With PBE0, we obtain for rhombohedral scandium bismuth manganese oxide ScBiMn2O6 [R3] (+1.2% uniaxial strain along [0001]) a magnetic moment of 0.80 μB/atom.